crystal; system; functional; remark; out-of-plane IR intensity per cell [km/mol]
α-cristobalite SiO2(101) with 4.9 NH2 per nm²; "band of the Hf-N stretch of N bonded to two C and Hf (mixed with the rock of CH3 bonded to C; rock of CH3 bonded to N; the higher in wavenumber of 2 such; 2 modes per cell) at the reacting site after the step N-H* + Hf(NEtMe)4 → N-Hf(NEtMe)3* + HNEtMe, 1.6 nm² cell"; rev-vdW-DF2; "not checked against measurements; one of several forms of this termination; the product may have lower forms"; 5.6